[LDA+U] ScBi₂FeO₆ (R3̄): magnetization M = 0.5 Bohr magnetons per atom